Computed values

## orthorhombic ordered Hf$_{1.5}$Ti$_{1.5}$In (space group Pmmm)
r2SCAN results
remark: metallic, and in good metals electrons carry most of the heat
bulk-to-shear modulus ratio: 1.86
longitudinal wave velocity: 4.29 km/s
S-wave velocity V$_{S}$: 2.40 km/s
Debye sound velocity v$_{D}$: 2.67 km/s
θ$_{Debye}$: 293 K
κ$_{ph}$,min: 0.69 W/m·K

## cubic ZrCrNi$_{4}$ (space group F$\bar{4}$3m)
r2SCAN results
remark: metallic, and in good metals electrons carry most of the heat
bulk-to-shear modulus ratio: 1.95
longitudinal wave velocity: 6.11 km/s
S-wave velocity V$_{S}$: 3.37 km/s
Debye sound velocity v$_{D}$: 3.76 km/s
θ$_{Debye}$: 478 K
κ$_{ph}$,min: 1.3 W/m·K